First-principles data

Q: What does RPBE//r2SCAN+rVV10 give for the reaction Hf(NO3)4 → HfN4O12* (with its ring open) on bare (0001) face of cobalt (0.84 nm² cell) (remark: r2SCAN+rVV10 missed its lab check on barriers; a lower path may exist)?
A: The transition-state energy (relative to the separated reactants) is 0.23 eV.

Task: estimate the r2SCAN result for the Σ57 (227)[1-10] symmetric tilt grain boundary in fcc Rh.
Answer: radius of the largest interstitial hole, to the nearest nucleus 2.11 Å

Task: estimate the r2SCAN+rVV10 result for HfO₂:Al,Ti (Pbcn, cation fractions 6.25% Al and 3.12% Ti, compensating V_O on 1.56% of O sites) (stress-free, one quasi-random Hf29Al2TiO63 cell).
Answer: mean Bader charge of Al 2.60 e, mean Bader charge of Hf 2.73 e, mean Bader charge of Ti 2.38 e and mean Bader charge of O -1.38 e

Task: estimate the RPBE//r2SCAN+rVV10 result for the etch step (*NH)2(*O)Si(OH) + HF(g) + H2O(g) → (*NH)(*O)SiF(OH) + *NH2 + H2O(g) (HF breaking the Si-N back bond, with H2O as the proton's relay) on amorphous Si2N2O with 1.7 NH2, 3.4 OH and 3.4 NH per nm² (at the Si that starts bonded to O at 1.62, O at 1.66, N at 1.70 and N at 1.73 Å, whose 1.73 Å bond breaks, 1.18 nm² cell) (remark: not checked against measurements; its edge-sharing tetrahedra may be unusually reactive; one patch of a glass that a learned potential made; one site of one small amorphous model; the surface is metastable, as it has a lower form).
Answer: reaction energy (from the separated reactants to the separated products) -0.54 eV, reaction energy (from the separated reactants to the adsorbed products, before desorption) -0.84 eV and desorption energy of the gaseous product 0.30 eV